First-principles data

compound & space group & system & theory & remark & result \\
\hline
pre-reaction complex of the gas-phase protolysis Zr(OH)$_{3}$Cl + H$_{2}$O → Zr(OH)$_{4}$ + HCl & - & calculated as a singlet & PBE0-D3(BJ)//ωB97X-D3(BJ) & not checked against measurements & enthalpy at 298 K relative to the separated reactants -51.1 kJ/mol \\
α-cristobalite SiO2(101) with 4.9 Si-H per nm² & - & surface Si atom (bonded to 3 O, and to O of the adsorbate; 0.1 Å below the adsorbate-free surface's top heavy atom) beside reacted O2 (turned into HO2 (with H from the slab, on Si)), coverage 0.61 per nm² & HSE06 ΔSCF on r²SCAN+rVV10 geometries & its lab check passed, but had no case like this; other products may be lower & core-level Si 2p3/2 binding energy (from the vacuum level of the adsorbate-free surface, calibrated to one measured line) 108.38 eV; core-level Si 2p3/2 binding-energy shift (relative to the substrate's own line) 0.03 eV \\
amorphous 3:1:2 indium-gallium-zinc oxide & - & O atom (bonded to 1 In, 1 Ga and 2 Zn; 2.47 Å from the defect) at interstitial H (charge -1; as H on metal; nearest metals In at 1.9 Å, In at 2.0 Å, Zn at 2.3 Å, Zn at 2.8 Å and In at 3.2 Å) & r²SCAN & such values missed their lab check; a learned potential made the glass; usually not the lowest form at this charge & quadrupole coupling C_Q of ¹⁷O 2.25 MHz; field-gradient asymmetry η 0.61 \\
β-Si$_{3}$N$_{4}$(0001) functionalized with 6.0 NH$_{2}$ and 6.0 NH per square nanometer & - & reaction N-Ta(NtBu)(NEt2)2* + NH3 + NH3 → N-Ta(NtBu)(NH2)(NEt2)* + HNEt2 + NH3 (co-reactant's ligand exchange; following N-H* + Ta(NtBu)(NEt2)3 → N-Ta(NtBu)(NEt2)2* + HNEt2; the grafted Ta is bonded to one NH of the surface), 1.50 nm² surface cell & transition-state theory on rev-vdW-DF2//r²SCAN+rVV10 & r2SCAN+rVV10 missed its lab check on barriers & log10 of the rate constant of crossing the barrier in s⁻¹ (from the adsorbed state, 100 °C) -5.1; log10 of the rate constant of crossing the barrier in s⁻¹ (from the adsorbed state, 200 °C) -2.0; log10 of the rate constant of crossing the barrier in s⁻¹ (from the adsorbed state, 300 °C) -0.1; log10 of the rate constant of crossing the barrier in s⁻¹ (from the adsorbed state, 400 °C) 1.3 \\
gas-phase abstraction Ru(CH3)Cp(CO)2 + CH3 → Ru(CH2)Cp(CO)2 + CH4 & - & - & transition-state theory with Eckart tunneling on PBE0-D3(BJ)//ωB97X-D3(BJ) & not checked against measurements & log10 of the rate constant in cm³ molecule⁻¹ s⁻¹ (100 °C, high-pressure limit) -16.8; log10 of the rate constant in cm³ molecule⁻¹ s⁻¹ (200 °C, high-pressure limit) -16.2; log10 of the rate constant in cm³ molecule⁻¹ s⁻¹ (300 °C, high-pressure limit) -15.7; log10 of the rate constant in cm³ molecule⁻¹ s⁻¹ (400 °C, high-pressure limit) -15.3 \\
reaction HfCp2N* → HfCpN* + (Cp)* on Hf/N-terminated HfN(100) & - & - & harmonic transition-state theory on r²SCAN+rVV10//rev-vdW-DF2 & the same calculation in rev-vdW-DF2 missed its lab check on barriers; an adsorbate's ring lies on the surface, and has nearly left its metal & log10 of the forward rate constant in s⁻¹ (200 °C) 9.3; log10 of the forward rate constant in s⁻¹ (300 °C) 10.0; log10 of the forward rate constant in s⁻¹ (400 °C) 10.5 \\
non-crystalline Ga$_{2}$O$_{3}$ & - & O atom (bonded to 3 Ga; 3.94 Å from the defect) at interstitial H (charge -1; as H on metal; nearest metals Ga at 1.6 Å, Ga at 1.8 Å, Ga at 2.8 Å, Ga at 2.9 Å and Ga at 3.0 Å) & HSE06 on r²SCAN geometries & such values missed their lab check; a learned potential made the glass; usually not the lowest form at this charge & quadrupole coupling C_Q of ¹⁷O 6.63 MHz \\
monoclinic (P21/c) Hf0.5Zr0.5O2 with Cr on 18.8% of the cation sites and compensating vacancies on 4.69% of the O sites & - & stress-free, one quasi-random Hf13Zr13Cr6O61 cell & GGA-PBEsol & not checked against measurements & calculated band gap (counting any defect levels) 0.74 eV \\
glassy GeS$_{2}$ & - & one CO molecule, most stable site in a single supercell, center 3.73 Å from the nearest unperturbed host atom, shortest guest–host distance d(O–S) = 3.42 Å & r²SCAN+rVV10 & not checked against measurements; a learned potential made the glass & solution energy (from the free gas, negative if bound) -0.29 eV; zero-point correction to the solution energy 0.02 eV \\
amorphous InGaZnO$_{4}$ slab bearing 6.9 OH per square nanometer of surface & - & band of the umbrella of CH3 bonded to Si (2 modes per cell) at the reacting site after the step O-H* + O-SiMe2(NMe2)* → (O)2SiMe2* + HNMe2 (earlier: SiMe2(NMe2)2 binds at O-H and loses NMe2 as HNMe2), 1.2 nm² supercell & GGA-PBEsol & not checked against measurements; one small patch, and a learned potential made the glass; the product may have lower forms & infrared intensity (per cell, field normal to the surface) 35 km/mol \\
Al$_{3}$Ta & #139 & cleavage fracture on (101) planes, D0₂₂-type, symmetric Al termination, interplanar gap at the cut 0.87 Å & r²SCAN & r2SCAN probably overstates the clean faces' magnetism & traction (at a rigid opening of 1.05 Å) 24.4 GPa; traction (at a rigid opening of 1.4 Å) 18.0 GPa; traction (at a rigid opening of 1.9 Å) 10.2 GPa; traction (at a rigid opening of 2.6 Å) 4.74 GPa; traction (at a rigid opening of 3.6 Å) 1.40 GPa \\
bare Mo(110) & - & Cl atom (bonded to Si) of intact adsorbed SiMeCl3, coverage 0.89 per nm² & r²SCAN on r²SCAN+rVV10 geometries & at best metastable, as a reacted form is lower & Bader charge of Cl (ground state) -0.74 e \\